1. Mg<sub>2</sub>Cd<sub>4</sub>Se<sub>5</sub>Te (space group P1), point defect P<sub>Se</sub> (site 5 of 5), 1 in 20: PBEsol substitution energy 2.26 eV
2. La2BiO2 (space group I4/mmm), Nb substituting for La, 1 in 10: r2SCAN substitution energy 4.15 eV
3. NbS (space group P3m1), point defect Lu<sub>Nb</sub>, 1 in 18: PET-OMat-S (machine-learned potential) substitution energy -1.54 eV
4. ordered Sn<sub>0.6</sub>Ge<sub>0.4</sub> (space group Cm), point defect Sb<sub>Sn</sub> (site 6 of 6), 1 in 18: PBEsol substitution energy 0.06 eV
5. La2RhCo3As4 (space group C222), Bi substituting for As (site 1 of 3), 1 in 12: SCAN+rVV10 (remark: doubtful: it includes the strain energy of another functional's geometry) substitution energy 2.16 eV
6. β′-Mg<sub>9</sub>Si<sub>5</sub>, point defect Ni<sub>Mg</sub> (11-fold site), 1 in 18: LAK (remark: doubtful: it includes the strain energy of another functional's geometry) substitution energy 1.04 eV
7. Rh<sub>2</sub>Cu (space group P-3m1), point defect Co<sub>Cu</sub>, 1 in 9: r2SCAN substitution energy 0.27 eV
8. Cd<sub>3</sub>Se<sub>2</sub>Te (space group P31m), point defect Sb<sub>Cd</sub> (next to 4 Se), 1 in 18: r2SCAN substitution energy 2.53 eV
9. La<sub>2</sub>Pd<sub>3</sub>CuAl<sub>4</sub> (space group P-4m2), point defect Li<sub>Pd</sub> (4-fold site), 1 in 12: AM05 (remark: doubtful: it includes the strain energy of another functional's geometry) substitution energy 1.78 eV
10. AgAlSiS<sub>4</sub> (space group I-4), point defect Zn<sub>Al</sub>, 1 in 5: SevenNet-0 (machine-learned potential) substitution energy 1.36 eV
11. BaAuCu (space group P-6m2), point defect Pt<sub>Au</sub>, 1 in 8: HSE06 (remark: doubtful: it includes the strain energy of another functional's geometry) substitution energy -0.37 eV
12. NbIr (space group P4/mmm), point defect Ni<sub>Nb</sub>, 1 in 16: HSE06 (remark: doubtful) substitution energy 0.19 eV
13. Pt<sub>3</sub>Au (space group C2/m), point defect Cd<sub>Au</sub>, 1 in 9: HSE06 substitution energy -1.16 eV
14. anticotunnite Mg<sub>2</sub>Si, point defect Ag<sub>Mg</sub> (12-fold site), 1 in 16: r2SCAN+SOC (remark: doubtful: it includes the strain energy of another functional's geometry) substitution energy 0.33 eV
15. Ba<sub>2</sub>TlNbO<sub>6</sub> (space group I4/m), point defect Mg<sub>Tl</sub>, 1 in 4: HSE06 (remark: doubtful: the cell isn't fully relaxed) substitution energy -2.49 eV
16. YCuSi (space group P63/mmc), Sc substituting for Y, 1 in 8: r2SCAN+SOC substitution energy 0.44 eV
17. Pd<sub>4</sub>Ni<sub>2</sub>Ge<sub>2</sub>Si (space group Amm2), point defect Ir<sub>Pd</sub> (site 1 of 3), 1 in 16: HSE06 substitution energy 0.74 eV
18. YScInN<sub>3</sub> (space group P2/m), point defect C<sub>N</sub> (next to 3 In, 1 Sc and 2 Y), 1 in 12: TM (remark: doubtful: it includes the strain energy of another functional's geometry) substitution energy 3.42 eV
19. MgYCu<sub>2</sub> (space group Fm-3m), point defect La<sub>Y</sub>, 1 in 8: r2SCAN+SOC (remark: doubtful: it includes the strain energy of another functional's geometry) substitution energy 0.31 eV
20. chalcopyrite ZnGeP2 (space group I-42d), Ag substituting for Zn, 1 in 10: optB88-vdW (remark: doubtful: it includes the strain energy of another functional's geometry) substitution energy 1.50 eV
21. lautite (CuAsS), point defect Fe<sub>Cu</sub>, 1 in 8: MACE-MPA-0 (machine-learned potential) substitution energy 0.64 eV
22. ordered YTe<sub>0.5</sub>Se<sub>0.5</sub> (space group P4mm), point defect Br<sub>Te</sub>, 1 in 8: HSE06 substitution energy 0.69 eV
23. 6R-TaSe2 (space group R3m), Cl substituting for Se (site 2 of 4), 1 in 16: rVV10 substitution energy -0.93 eV
24. La<sub>2</sub>PdCu<sub>3</sub>Sn<sub>4</sub> (space group C222), point defect Sb<sub>Sn</sub> (site 2 of 3), 1 in 12: PBEsol substitution energy 0.00 eV
25. L12 Ni<sub>3</sub>Ge, point defect Cu<sub>Ge</sub>, 1 in 8: PBEsol substitution energy 1.83 eV
26. CuMnRhSe<sub>4</sub> (space group Imma), point defect Sb<sub>Se</sub> (next to 1 Cu, 2 Mn and 1 Rh), 1 in 16: PET-OMat-S (machine-learned potential) (remark: not the ground state) substitution energy 0.93 eV
27. NiAs-type SnCu (space group P63/mmc), Al substituting for Sn, 1 in 16: SG4 substitution energy 0.24 eV
28. ScZn<sub>2</sub> (space group P6<sub>3</sub>/mmc), point defect Cd<sub>Zn</sub> (6-fold site), 1 in 24: optB88-vdW (remark: doubtful: it includes the strain energy of another functional's geometry) substitution energy 0.40 eV
29. V<sub>2</sub>AlC MAX phase (space group P6<sub>3</sub>/mmc), point defect Mo<sub>Al</sub>, 1 in 8: OFR2 (remark: doubtful: it includes the strain energy of another functional's geometry) substitution energy 1.15 eV
30. V<sub>2</sub>WB<sub>6</sub> (space group P6/mmm), point defect Mo<sub>V</sub>, 1 in 6: PET-OMAD-S (machine-learned potential) substitution energy 1.40 eV
31. Ga<sub>5</sub>P<sub>3</sub>Se<sub>3</sub> (space group Pm), point defect Te<sub>Se</sub> (2-fold site), 1 in 9: HSE06 substitution energy 0.66 eV
32. V6FeIr (space group Pm-3), Mn substituting for Fe, 1 in 4: r2SCAN substitution energy 0.00 eV